Simulation summary

Q: What does r2SCAN give for Sr<sub>2</sub>Pt<sub>4</sub>In<sub>3</sub>Ge in No. 115?
A: The real part of the dielectric function at 633 nm is -11 and the imaginary part of the dielectric constant at a wavelength of 633 nm is 15.

Q: What does r2SCAN give for Au4InSb in P2/c?
A: The real part of the dielectric function at 633 nm is -18 and the imaginary part of the dielectric constant at a wavelength of 633 nm is 19.

Task: estimate the r2SCAN result for W<sub>4</sub>Mo<sub>3</sub>Cr in No. 123.
Answer: real part of the dielectric function at 633 nm 3.2 and imaginary part of the dielectric constant at a wavelength of 633 nm 23

Task: estimate the r2SCAN result for HfNbSi in No. 139.
Answer: real part of the dielectric function at 633 nm 3.7 and imaginary part of the dielectric constant at a wavelength of 633 nm 24

Task: estimate the r2SCAN result for Mg<sub>5</sub>Zn<sub>4</sub> in No. 12.
Answer: real part of the dielectric function at 633 nm -24 and imaginary part of the dielectric constant at a wavelength of 633 nm 23

Task: estimate the r2SCAN result for Sr<sub>2</sub>MgReO<sub>6</sub> in No. 87.
Answer: real part of the dielectric function at 633 nm 4.1 and imaginary part of the dielectric constant at a wavelength of 633 nm 0.04

Task: estimate the r2SCAN result for YZr<sub>2</sub>N<sub>3</sub> in No. 139.
Answer: real part of the dielectric function at 633 nm -7.2 and imaginary part of the dielectric constant at a wavelength of 633 nm 1.7

Task: estimate the r2SCAN+rVV10 result for YRhBi<sub>2</sub> in No. 139.
Answer: real part of the dielectric function at 633 nm -4.6 and imaginary part of the dielectric constant at a wavelength of 633 nm 14

Q: What does r2SCAN give for YSc<sub>2</sub>SnC in No. 123?
A: The real part of the dielectric function at 633 nm is 8.0 and the imaginary part of the dielectric constant at a wavelength of 633 nm is 17.

Task: estimate the r2SCAN result for Ca2GeRhSn in C2/m, No. 12.
Answer: real part of the dielectric function at 633 nm 1.6 and imaginary part of the dielectric constant at a wavelength of 633 nm 12

Q: What does r2SCAN give for Ti<sub>6</sub>CuSe<sub>2</sub> in No. 189?
A: The real part of the dielectric function at 633 nm is -1.4 and the imaginary part of the dielectric constant at a wavelength of 633 nm is 24.

Task: estimate the r2SCAN result for LaSc3Ag4 in P4/mmm.
Answer: real part of the dielectric function at 633 nm -4.2 and imaginary part of the dielectric constant at a wavelength of 633 nm 9.1